Within DD-r2SCANH, YAgSn$_2$S$_4$ (P2/m) ([001] axis strained uniaxially by +1%) is found to have a calculated smallest direct gap of 1.466 eV.

Within r2SCAN, SrAl$_4$S$_7$ (C2/c) ([010] axis strained uniaxially by +2%) is found to have a lattice constant a of 16.36 Å, a lattice constant b of 11.11 Å, a lattice constant c of 6.800 Å, a density of 2.354 g/cm³, a mean distance to the nearest neighbour of 2.295 Å and a shortest distance from Sr to its first shell of neighbours of 2.943 Å.

BaIn$_2$PbCl$_6$ (R3) was studied in DD-RSH-CAM, where its calculated smallest direct gap equals 4.920 eV.

Within optB88-vdW, MgScZr2N (P4/mmm) is found to have a formation energy of -0.9 eV/atom.

Within r2SCAN, InAl2NAs2 (Imm2) (-2.25% biaxial strain in the (100) plane, other dimensions held) is found to have an energy relative to the unstrained cell of 14.60 meV/atom and a mean in-plane stress, positive in tension of -5.522 GPa.

Hf2TiO6 (C2/m) was studied in MS0, where its calculated band gap equals 3.5 eV.

SnCdSe2 (P63mc) was studied in r2SCAN+rVV10, where its density equals 5.298 g/cm³, its mean distance to the nearest neighbour equals 2.656 Å, its lattice constant a equals 4.165 Å, its lattice constant c equals 16.23 Å and its mean distance from the Cd site to its 3 nearest neighbours equals 2.554 Å.

Cd$_6$ZnS$_7$ (R3m) was studied in r2SCAN, where its volume equals 25 Å³/atom.

MoInZn$_2$ (P4/mmm) was studied in PET-OMat-S (machine-learned potential), where its lowest optical phonon at the zone centre (negative if imaginary) equals 18.55 cm⁻¹.

Within rVV10, SbO$_2$At (Cmcm) ((001) biaxial strain, ε = +1%) is found to have an energy relative to the unstrained cell of 1.713 meV/atom and a mean in-plane stress, positive in tension of 1.264 GPa.

Within LDA, Sb$_2$Se$_2$Te (R3m) ([1$\bar{1}$00] axis strained uniaxially by -2.4%) is found to have an energy relative to the unstrained cell of 3.365 meV/atom and a uniaxial stress, positive in tension of -1.609 GPa.

Mg$_5$ZnS$_2$Se$_2$Te$_2$ (P1) was studied in r2SCAN, where its static dielectric constant equals 7.